First-principles data

compound  symmetry  system  functional  remark  E_surf [J/m2]
PdCo2La6 (11-20)  P-31m  film 13.9 angstroms in thickness  DFT-HSE06  doubtful: it includes the strain energy of another functional's geometry  0.79
alpha-cristobalite BeF2 (0 0 1)  P4_12_12  film 9.9 angstroms in thickness  SevenNet-l3i5+D3(BJ) (machine-learned potential)  -  0.84
Au4RhSc5 (1 1 0)  P4/mmm  film 9.4 angstroms in thickness  PET-OMat-S (machine-learned potential)  -  1.09
Ga2AgAu2Sc (11-20)  P-3m1  film 6.7 angstroms in thickness  DFT-r2SCAN  -  1.15